Bi2Se3 (R-3c), neutral Se interstitial, 30-atom cell, Se-rich / DFT (PBEsol) / formation energy 0.52 eV
Ni4AuGa3 (P4/mmm), neutral Ni vacancy, 32-atom cell, from the pure elements / MACE-MPA-0 (machine-learned potential) / formation energy 0.43 eV
monoclinic Cu2HgSiSeTe3 (Cm), (010) face, film 8.5 angstroms in thickness / DFT (r2SCAN) / mean distance to the nearest neighbour 2.452 Å / distance between the film's outermost nuclei 8.580 Å / shortest distance between two atoms 2.271 Å
CuIrS2, (11-20)-cut slab, approximately 14 Å thick, indexed in the unit cell of the ordered structure / DFT (r2SCAN) / electron affinity 4.88 eV
cubic KYRuH6 (F-43m), strontium incorporated on the potassium sublattice, 1/8 substitution / DFT (LDA) (remark: doubtful: it includes the strain energy of another functional's geometry) / substitution energy -1.34 eV
trigonal Ga5AlN5As (P3m1), cadmium incorporated on the gallium sublattice (site 1 of 5), 1/20 substitution / DFT (LDA) (remark: doubtful: it includes the strain energy of another functional's geometry) / substitution energy 1.77 eV
monoclinic LaAl3O6 (C2/c), (001) face, film 10.9 angstroms in thickness / PBEsol+D3(BJ) / electron affinity 2.17 eV
tetragonal MgLaIrSi2 (I-4m2), (100) face, film 8.2 angstroms in thickness / vdW-DF2 / work function 3.30 eV